Simulation summary

When YInO3 (yttrium indate) [P6_3cm] is calculated with MPB, on r²SCAN with the gap of HSE06, the min. pitch of two adjacent waveguides operating at 450 nm is 825 nm. We ran MPB, on r²SCAN with the gap of HSE06 on BaLaInO4 (barium lanthanum indate) [Pca2_1] and found that its min. pitch of two adjacent waveguides operating at 450 nm is 781 nm. We ran MPB, on r²SCAN with the gap of HSE06 on cubic perovskite barium zirconium oxide (gap: HSE06, wavelength: 450, height: 90) and found that its min. pitch of two adjacent waveguides operating at 450 nm is 762 nm. We ran MPB, on r²SCAN with the gap of HSE06 on tetragonal strontium hafnium oxide [I4/mcm] and found that its min. pitch of two adjacent waveguides operating at 450 nm is 840 nm. When CsPaO3 [Pm-3m] is calculated with MPB, on r²SCAN with the gap of HSE06, the min. pitch of two adjacent waveguides operating at 450 nm is 775 nm. When Ba5Nb4O15 [P-3m1] is calculated with MPB, on r²SCAN with the gap of HSE06, the min. pitch of two adjacent waveguides operating at 450 nm is 657 nm. When SrNb6O16 [Amm2] is calculated with MPB, on r²SCAN with the gap of HSE06, the min. pitch of two adjacent waveguides operating at 450 nm is 504 nm.